Simulation summary

According to r2SCAN, Sn-119 Mossbauer data on Sc₃Ag₄Sn₄ intermetallic [Immm] has a mean isomer shift against CaSnO3 or SnO2 of 1.72 mm/s.